formula, symmetry, method, remark, bulk over shear modulus, longitudinal sound speed [km/s], transverse sound speed [km/s], mean sound speed [km/s], Debye temperature [K], minimum lattice thermal conductivity [W/(m K)]
cubic Nb₃Pt₂N, No. 213, r2SCAN, "metallic, and in good metals electrons carry most of the heat", 2.63, 5.57, 2.80, 3.14, 383, 1.0